## Mo7N12W (No. 8)
r2SCAN results
cell volume per atom: 10.0 Å³/atom